Calculated properties

Q: What does ωB97M-V/SMD//B3LYP-D4 give for the second transition state for cleavage of the Si–Ge bond in the SiGe cluster model Si(OH)3-Ge(SiH3)3 by HF2⁻ in water (3 further explicit waters, etchant at 1 mol/L, associative path; at this point: Si-Ge breaks)?
A: The Si-Ge Wiberg bond order (bond to the leaving group) is 0.36, the intrinsic atomic orbital charge on the central Si is 1.85 e and the intrinsic atomic orbital charge on the leaving Ge is -0.58 e.

Task: estimate the G0W0@ωB97X-D3(BJ)//ωB97X-D3(BJ) result for gaseous ZrCl2(OH) (name: dichloro(hydroxo)zirconium) (remark: not checked against measurements).
Answer: binding energy of occupied level 7 (counted from the highest, with levels of like energy grouped) 13.4 eV, binding energy of occupied level 8 (counted from the highest, with levels of like energy grouped) 17.7 eV, binding energy of occupied level 9 (counted from the highest, with levels of like energy grouped) 24.3 eV, binding energy of occupied level 10 (counted from the highest, with levels of like energy grouped) 30.7 eV, binding energy of occupied level 11 (counted from the highest, with levels of like energy grouped) 37.5 eV and binding energy of occupied level 12 (counted from the highest, with levels of like energy grouped) 38.3 eV

Task: estimate the r2SCAN result for an O atom (of a hydroxyl; neighbours Ga at 1.94 Å (which has 4 O), In at 2.20 Å (3 O), In at 2.32 Å (6 O); H at 1.019 Å; 1.02 Å from the defect) at interstitial H (charge -1; as a hydroxyl; nearest metals Ga at 2.5 Å, Ga at 2.5 Å, In at 2.6 Å, In at 2.7 Å and In at 2.8 Å) in amorphous In-Ga-Zn oxide (In:Ga:Zn = 4:1:1) (remark: such values missed their lab check; a learned potential made the glass; the structure isn't a minimum in HSE06; metals trap two of the electrons, and in HSE06 such forms are almost never as stable as charge +1; the sign means little, as η is near 1).
Answer: quadrupole coupling C_Q of ¹⁷O -3.89 MHz and field-gradient asymmetry η 0.96

Q: What does HSE06 give for the N_i defect in zinc blende gallium(III) arsenide in F-43m (lowest-energy configuration for each charge state) (remark: the spin is unsure)?
A: The transition level above valence band (+1/0) is 0.06 eV, the pressure coefficient of the transition level's height above the valence band (+1/0) is -8 meV/GPa and the pressure coefficient of the transition level's depth below the conduction band (+1/0) is 126 meV/GPa.

Task: estimate the PBEsol result for the polar Pca2₁ phase of HfO2 with 6.25 cat.% La and compensating vacancies on 1.56% of O sites, the La filling adjacent cation planes perpendicular to b in turn (at zero stress, Hf30La2O63 supercell without domain walls, tensor axes: 1 long axis, 3 along P (P = 0 in fluorite)) (remark: not checked against measurements).
Answer: elastic constant C44 86 GPa, elastic constant C55 78 GPa and elastic constant C66 114 GPa

Q: What does HSE06 give for an adjacent Nb-on-Mo and C-on-S substitution pair in suspended monolayer 2H-MoS2 (remark: such sites, shapes and spins missed their lab check)?
A: The distance from the Nb atom to its nearest neighbour, C (charge 0) is 2.11 Å, the Bader charge of the Nb atom (charge 0) is 1.77 e, the distance from the C atom to its nearest neighbour, Mo (charge 0) is 1.98 Å, the Bader charge of the C atom (charge 0) is -0.91 e, the net spin moment (charge -1) is 0.0 μB and the distance from the Nb atom to its nearest neighbour, C (charge -1) is 2.06 Å.

Task: estimate the r²SCAN-D4/SMD//B3LYP-D4 with no outer waters result for the reaction [Ti(C2O4)(OH)2(H2O)2] + C2H2O4 ⇌ [Ti(C2O4)2(H2O)3] + H2O in aqueous solution (ligand, in any protonation state: oxalate) (remark: not checked against measurements, and ωB97M-V/SMD's mean absolute error on binding constants is 9.3 log units).
Answer: log10 of the equilibrium constant at 25 °C -0.3

Task: estimate the harmonic transition-state theory on RPBE//rev-vdW-DF2 result for C–O bond scission in CO* to give C* and O* on Mo(110) at a precoverage of 10.7 F/nm² (surface cell area 1.12 nm²) (remark: the layer rearranges into a higher form than its reference, and a lower one may exist; the layer has a lower arrangement that the search missed).
Answer: log10 of the forward rate constant in s⁻¹ (200 °C) -5.5, log10 of the forward rate constant in s⁻¹ (300 °C) -2.5 and log10 of the forward rate constant in s⁻¹ (400 °C) -0.4

Task: estimate the HSE06-D3(BJ)//r²SCAN+rVV10 result for the reaction O-H* + SiH2Cl2 → O-SiH2Cl* + HCl (first ligand exchange) on hydroxylated (0001) surface of α-Al2O3 with a bridging OH density of 15.3 nm⁻² (1.37 nm² surface cell) (remark: r2SCAN+rVV10 missed its lab check on barriers; the path ends above the lowest product, and the step's own rise may be far lower).
Answer: overall barrier (largest rise from any state to a later one, desorption included) 0.67 eV

Task: estimate the HSE06 on r²SCAN geometries result for an In atom (bonded to 4 O and 2 H; to 5 O without the defect; 2.00 Å from the defect) at an O vacancy holding two H (charge 0; as two H on metals; the missing O was bonded to 2 In and 2 Zn; nearest metals Zn at 1.9 Å, In at 2.4 Å, Zn at 2.6 Å, In at 2.8 Å and Zn at 3.0 Å) in indium zinc oxide (amorphous, 1 In per 2 Zn) (remark: such values missed their lab check, which had only other elements; a learned potential made the glass; the sign means little, as η is near 1).
Answer: quadrupole coupling C_Q of ¹¹⁵In 207 MHz

Q: What does r2SCAN give for the recoil ejection of OH from the surface of HBr-modified monoclinic HfO2(-111) (0.8 HBr/nm², starting from the bare surface) (OH recoiling as a unit along the outward normal, bound to the surface by 2 O–Hf bonds, its O initially 1.11 Å below the uppermost atom, 1.31 nm² supercell at 0 K)?
A: The mean length of its O-Hf bonds to the surface (before the kick) is 2.16 Å, the O-H bond length within the group (before the kick) is 0.97 Å, the total Bader charge of the group (before the kick) is -0.67 e, the Bader charge of the kicked O (before the kick) is -1.32 e and the mean Bader charge of the Hf bonded to it (before the kick) is 2.63 e.

Q: What does HSE06 ΔSCF on r²SCAN+rVV10 geometries give for an O atom (in C4H11O3Si; bonded to C and Si; accepting an H bond from O) of the adsorbed product of the step O-Si(OEt)3* + H2O → O-Si(OH)(OEt)2* + EtOH (earlier: Si(OEt)4 binds at O-H and loses OEt as EtOH) on am-InGaZnO4 with a surface OH concentration of 6.9 per nm² (adsorbate coverage of 0.86 per nm²) (remark: not checked against measurements; one small patch, and a learned potential made the glass; the surface is metastable, as it has a lower form; the product may have lower forms)?
A: The core-level O 1s binding-energy shift (relative to O bonded to C and Si in gaseous Si(OEt)4) is -0.80 eV.

Task: estimate the DD-RSH-CAM result for Pt on Ge's site in cristobalite-like GeSe2 in I-42d (remark: a lower state may be missing).
Answer: zero phonon line (electron capture at charge 0) 1.72 eV, relaxation energy (electron capture at charge 0) 0.28 eV, mean phonon energy (electron capture at charge 0) 24 meV, lower bound on the Huang Rhys factor (electron capture at charge 0) 11.8, classical barrier to nonradiative capture (electron capture at charge 0) 1.85 eV and emission peak if radiative (electron capture at charge 0) 1.44 eV

Task: estimate the r²SCAN+rVV10 result for the band of the C-H stretch of CH3 bonded to N (the highest in wavenumber of 4 such; 2 modes per cell) at the reacting site after the step Ti(NMe2)4 → Ti(NMe2)3* + NMe2* on clean Ru(0001) surface (cell area 1.0 nm²) (remark: the product may have lower forms).
Answer: mean length of the stretching bonds 1.089 Å and Cartesian force constant between the bond's two atoms (along the bond) 30.2 eV/Å²

Task: estimate the r²SCAN+rVV10 result for F-adsorbed Pd(111) (θ = 5.1 F/nm², initially adsorbate-free surface) (0.79 nm² surface cell) (remark: from a provisional projection; its electronic state is in doubt; r2SCAN+rVV10's magnetism here may be an artefact).
Answer: mean F-Pd ICOHP (added F bonded to 3 Pd, in an fcc hollow) -1.16 eV and mean F-Pd bond order ICOBI (added F bonded to 3 Pd, in an fcc hollow) 0.15

Q: What does PBEsol on HSE06 geometries give for the Hf_Si-S_O associate in low quartz (silicon dioxide) (charge -1, spin 1/2, about C1 symmetry, nucleus: Si with 4 O at 1.60 to 1.62 Å, 4.89 Å from the atom with the most spin) (remark: this charge is never the stable one; the isotropic part lacks core polarization)?
A: The isotropic ²⁹Si hyperfine coupling a is -50.2 MHz and the axial ²⁹Si hyperfine coupling b (A∥ = a + 2b) is -1.69 MHz.

Task: estimate the r²SCAN ΔSCF on r²SCAN+rVV10 geometries result for a C atom (in C2H5O; bonded to 3 H and C) of reacted Si(OEt)4 (split into C6H15FO3Si (with F from the slab, with no bond to the surface) and C2H5O (on Si)) on F–Si(100)(2×1) with one Si–F bond per dimer atom (adsorbate coverage of 0.85 per nm²) (remark: its lab check passed, but had no case like this; other products may be lower).
Answer: core-level C 1s binding energy (from the vacuum level of the adsorbate-free surface, calibrated to one measured line) 290.08 eV

Task: estimate the r²SCAN+rVV10//rev-vdW-DF2 result for the reaction TiI4(g) + Si3H8(g) → TiSi2(s) + SiI4(g) + 4 H2(g) (remark: this method missed its lab check, putting depositions too far uphill).
Answer: electronic reaction energy -0.21 eV, reaction free energy with each gas at 1 bar (200 °C) -1.59 eV, reaction free energy with each gas at 1 bar (300 °C) -1.85 eV and reaction free energy with each gas at 1 bar (400 °C) -2.10 eV

Q: What does r2SCAN give for brittle cleavage parallel to the (10-10) crystallographic plane of hafnium metal in P63/mmc (cleaved between atomic layers spaced 1.84 Å apart)?
A: The density of broken bonds is 37.3 per nm² and the longitudinal elastic stiffness along the plane's normal is 198 GPa.

Task: estimate the r²SCAN+rVV10 result for the band of the N-H stretch of NH bonded to three Ti (12 modes per cell) on TiN(111) terminated by a full monolayer of NH on the next-layer N sites (cell area 0.9 nm²) (remark: not checked against measurements; an idealized termination).
Answer: infrared intensity (per cell, field normal to the surface) 5.4 km/mol

Q: What does ωB97M-V//ωB97X-D3(BJ) give for the product complex of the vapor-phase ligand redistribution NbH3Cl2 + AlH3 → NbH4Cl + AlH2Cl (spin singlet) (remark: not checked against measurements)?
A: The enthalpy at 298 K relative to the separated reactants is -135.2 kJ/mol.

Task: estimate the B3LYP-D4/C-PCM result for the third transition state in the aqueous cleavage of the Si-O bond of SiF3-OZr(OH)3 (a cluster model of a silicate of Zr) by HF (3 further explicit waters, etchant at 1 mol/L, associative path; at this point: Si-O forms).
Answer: Si-O distance (bond to the leaving group) 1.715 Å, magnitude of the imaginary frequency 64 cm-1, Si-O distance (forming bond) 2.908 Å and angle between the forming bond and the bond to the leaving group 73 degrees

Q: What does r2SCAN give for Ir migration by the interstitial mechanism in Ti2N in P42/mnm (remark: not checked against measurements; a lower, disordered structure isn't counted)?
A: The migration barrier (along [001]) is 0.55 eV, the migration barrier (in all three dimensions) is 2.15 eV and the solution energy at the highest saddle (against bulk Ir) is 4.45 eV.

Q: What does PBEsol on HSE06 geometries give for the Os_Ti defect in rutile titania (charge +2, spin 1, about C2h symmetry, nucleus: O with 1 Os at 1.90 Å and 2 Ti at 2.07 Å, 1.9 Å from the atom with the most spin, mean of 2 alike)?
A: The isotropic ¹⁷O hyperfine coupling a is 0.47 MHz, the axial ¹⁷O hyperfine coupling b (A∥ = a + 2b) is -5.12 MHz, the quadrupole coupling eQVzz/h of ¹⁷O is -2.75 MHz and the net spin on the atom (in its Voronoi cell) is 0.063 electrons.

Q: What does optB86b-vdW on r²SCAN geometries give for the Sc_Si defect in dipalladium silicide in P-62m (lowest-energy inequivalent site) (remark: not checked against measurements)?
A: The solution energy (against bulk Sc and bulk Si) is -0.28 eV.

Task: estimate the r²SCAN+rVV10 result for one He atom in amorphous phase of As2Se3 (at the saddle point of the hop through one cell's limiting aperture, centered 2.15 Å from the closest atom of the undeformed glass, nearest contact He–Se 2.62 Å) (remark: a learned potential made the glass; the top is approximate, as no saddle converged).
Answer: Bader charge of He -0.04 e, largest displacement of an atom of the glass 0.54 Å and strain energy of the glass 0.14 eV

Q: What does r2SCAN give for interstitial O in bixbyite In2O3 in Ia-3 (charge -2, C3 symmetry, local vibrational mode: the highest of 3, 2-fold degenerate)?
A: The share of the mode's kinetic energy (on an O 2.56 Å from the defect's O, the highest in share of 3 such) is 0.20, the share of the mode's kinetic energy (on an O 2.56 Å from the defect's O, the 2nd highest in share of 3 such) is 0.18, the share of the mode's kinetic energy (on an O 2.56 Å from the defect's O, the 3rd highest in share of 3 such) is 0.18, the share of the mode's kinetic energy (on the defect's O) is 0.17, the share of the mode's kinetic energy (on a nearby O, the higher in share of 2 such) is 0.04 and the share of the mode's kinetic energy (on a nearby O, the lower in share of 2 such) is 0.03.

Task: estimate the PBEsol result for ferroelectric orthorhombic Hf0.5Zr0.5O2 (space group Pca21) with 1.56% of the anion sites occupied by Se (fully relaxed, one Hf16Zr16O63Se SQS, lowest unconstrained polarization switching pathway found for 32 f.u.) (remark: not checked against measurements).
Answer: switching barrier 43.4 meV per formula unit

Task: estimate the HSE06 ΔSCF result for a Hf atom (bonded to 6 O at 1.95 to 2.32 Å; 3.4 Å from the defect's centre; 1.4 Å into the monoclinic HfO2 from the interface) at an O vacancy with added 2 H (charge +4; 0.1 Å into the amorphous SiO2 from the interface) in a stack of layer of (001)-oriented m-HfO2 with an amorphous SiO2 underlayer (remark: atoms' shifts narrowly missed their lab check; one small model of the interface; the passivant doesn't stay bonded at the defect; the frozen core made Hf's shifts 21% too large in test molecules).
Answer: core-level Hf 4f binding-energy shift (relative to the same atom without the defect) 1.17 eV

Task: estimate the TASK result for As on Ga's site with added H near the interface of Al2O3 on As-terminated In0.5Ga0.5As(001) (5.5 Å into the In0.5Ga0.5As from interface 1, the upper As-terminated (001) face of In0.5Ga0.5As against Al2O3) (remark: one site in one model; shallow levels aren't counted; the passivant doesn't stay bonded at the defect).
Answer: stable charge with the Fermi level at the VBM of In0.5Ga0.5As 1 e and stable charge with the Fermi level at the CBM of In0.5Ga0.5As -1 e

Task: estimate the PBEsol on r²SCAN geometries result for the Sb_Ta defect in tantalum mononitride in P-6m2 (remark: not checked against measurements).
Answer: solution energy (against bulk Sb and bulk Ta) 5.58 eV

Task: estimate the LDA result for rutile TiO2 with 1 Sc for Ti and 1 interstitial Li in 16 formula units (lowest arrangement found, stress-free, space group P1, the ideal rutile cell's axes a ≤ b) (remark: not checked against measurements; the rutile cell can't hold a distortion that may lower it).
Answer: lattice constant a 4.550 Å, lattice constant b 4.616 Å, lattice constant c 2.929 Å, volume per formula unit 30.76 Å³ and largest deviation of a cell angle from 90° 0.2 degrees